With DD-PBE0 on HSE06 geometries, we obtain for an Y-on-Zr substitution in m-ZrO2 (charge 0, spin 1/2, about C1 symmetry, nucleus: Zr with 7 O at 2.06 to 2.19 Å, 2.19 Å from the atom with the most spin) (remark: a lower, rearranged state exists; the isotropic part is numerically unsure by about 3 MHz; the isotropic part lacks core polarization) a ⁹¹Zr Fermi contact term A_iso of 9.40 MHz.